Computed values

monoclinic rubidium copper trichloride(100) (#15), RbCl-terminated, with Cl beneath, from the bulk band edges by HSE → IP 6.78 eV